First-principles data

r2SCAN+rVV10 run on WCl5 on 4H-SiC(0001) terminated by one OH group per surface Si atom, molecularly adsorbed at 1.02 per nm² (remark: an idealized termination) finished: surface deformation energy = 0.01 eV, deformation energy of the adsorbate = 0.00 eV, interaction energy of the deformed adsorbate and surface = -0.47 eV, nonlocal dispersion contribution to the adsorption energy = -0.34 eV, ΔZPE_ads = 0.01 eV, top harmonic vibrational wavenumber of the adsorbate = 420 1/cm
r2SCAN+rVV10 run on Si2Cl6 adsorbed on Si(100)-(2×1), with one F on each dimer atom, coverage 0.85 per nm², intact finished: surface deformation energy = 0.03 eV, deformation energy of the adsorbate = 0.09 eV, interaction energy of the deformed adsorbate and surface = -0.63 eV, nonlocal dispersion contribution to the adsorption energy = -0.43 eV
r2SCAN+rVV10 run on Si(nPr)(OMe)3 adsorbed on amorphous HfO2 with 6.7 OH per nm², coverage 0.42 per nm², intact (remark: one small patch, and a learned potential made the glass) finished: surface deformation energy = 0.29 eV, deformation energy of the adsorbate = 0.23 eV, interaction energy of the deformed adsorbate and surface = -2.05 eV, nonlocal dispersion contribution to the adsorption energy = -0.79 eV
r2SCAN+rVV10 run on Br2 adsorbed on single-layer MoS2 without a substrate, molecularly adsorbed at 0.72 per nm² finished: surface deformation energy = 0.01 eV, deformation energy of the adsorbate = 0.03 eV, interaction energy of the deformed adsorbate and surface = -0.41 eV, nonlocal dispersion contribution to the adsorption energy = -0.16 eV, ΔZPE_ads = 0.01 eV, top harmonic vibrational wavenumber of the adsorbate = 263 1/cm